freestanding (101)-oriented HfO2 thin film 8 cation layers thick, cut from the ferroelectric orthorhombic Pca2_1 phase, polarization along c, 1 F⁻ adsorbed on the positive surface and 1 H⁺ on the negative surface per 36 Å² cell by r2SCAN+rVV10 (remark: not checked against measurements) -> surface stress along the 5.01 Å cell edge (tensile positive) 0.67 N/m, surface stress component perpendicular to the 5.01 Å axis (positive in tension) 5.64 N/m, magnitude of the surface stress f_xy (x along the 5.01 Å cell edge) 1.47 N/m